First-principles data

With r²SCAN, we obtain for NiNb2O6 (Cmmm) (remark: not the ground state) a maximum site-projected spin moment of 1.655 Bohr magnetons.

With r²SCAN, we obtain for Ti3V3C4 (P3m1) a ΔEf of -0.66 eV per atom.